- interface of Zn0.625Mg0.375O with Zn0.9375Mg0.0625O on Zn0.9375Mg0.0625O(0001): HSE06 + SOC (remark: this method failed a lab check: barrier for holes) Ev(Mg0.375Zn0.625O) - Ev(Mg0.0625Zn0.9375O) -0.275 eV
- WS2(0001)/SnF3(111) junction: r2SCAN+rVV10 W_sep 0.174 J/m^2, shortest nearest-neighbor distance across the interface 3.20 Å, interface dipole -0.190 eV
- Ir(110)/InS(100) junction: r2SCAN+rVV10 shortest nearest-neighbor distance across the interface 2.23 Å, interface dipole -0.635 eV
- NiS(11-20)/LaMg3(110) junction: r2SCAN+rVV10 W_sep 2.93 J/m^2, shortest nearest-neighbor distance across the interface 2.39 Å, CPD 2.06 eV
- P42/mnm GeO2(100) on P63/mmc MoSe2(0001): r2SCAN+rVV10 with HSE06 band edges Ev(GeO2) - Ev(MoSe2) -3.78 eV, Ec(GeO2) - Ec(MoSe2) -1.43 eV
- CaZr gate electrode on a-HfSiO4: r2SCAN meta-GGA (remark: a learned potential made the glass) separated-electrode WF 2.71 eV, work of separation W_sep without relaxation 2.77 J/m^2
- Ho(0001)/Tb(0001) junction: r2SCAN+rVV10 W_sep 2.55 J/m^2, shortest nearest-neighbor distance across the interface 3.50 Å, CPD -0.0216 eV
- Pd(100) contact on Ba2SnO4(001): r2SCAN+rVV10 with HSE06 band edges (remark: this method failed a lab check: a barrier's change between two metals on one substrate) electron injection barrier 1.90 eV, hole injection barrier 2.52 eV
- Pnma TiSi(001) on R-3m LaCuO2(01-12): r2SCAN+rVV10 shortest nearest-neighbor distance across the interface 1.82 Å, interface dipole 1.18 eV
- Au(111) contact on KH(100): r2SCAN+rVV10 with HSE06 band edges (remark: this method failed a lab check: a barrier's change between two metals on one substrate) electron injection barrier 2.54 eV, hole injection barrier 1.96 eV
- P4/mmm TiAl(001) on Pnma ThS2(100): r2SCAN+rVV10 with HSE06 band edges (remark: this method failed a lab check: a barrier's change between two metals on one substrate) electron injection barrier -0.147 eV, hole injection barrier 1.80 eV
- LaZn(110) contact on AgGaSe2(101): r2SCAN+rVV10 with HSE06 band edges (remark: this method failed a lab check: a barrier's change between two metals on one substrate) electron injection barrier -0.0233 eV, hole injection barrier 1.41 eV
- Fm-3m Al(110) on P42/n Zr3Si(110), fit 2: r2SCAN+rVV10 W_sep 3.42 J/m^2, shortest nearest-neighbor distance across the interface 2.73 Å, CPD 0.200 eV
- Cmcm ScSi(010) on R-3m CuAlO2(01-12): r2SCAN+rVV10 (remark: this method failed a lab check: work of separation) W_sep 1.15 J/m^2
- ScPt(110)/SiC2N4(110) junction: r2SCAN+rVV10 shortest nearest-neighbor distance across the interface 2.17 Å, interface dipole -0.814 eV
- Fm-3m Pt(111) on Cmcm FeAl6(001), fit 4: r2SCAN+rVV10 W_sep 4.74 J/m^2, shortest nearest-neighbor distance across the interface 2.40 Å, CPD 1.20 eV